Calculated properties

(101) surface of α-cristobalite SiO$_2$ with 4.9 Q³ silanols/nm², band of the symmetric C-H stretch of CH3 bonded to Si (3 modes per cell) at the reacting site before the step O-SiMe3* + HfCl4 → O-HfCl3* + SiMe3Cl (earlier: SiMe3(NMe2) binds at O-H and loses NMe2 as HNMe2), 1.6 nm² cell; DFT (PBEsol); mean length of the stretching bonds 1.104 Å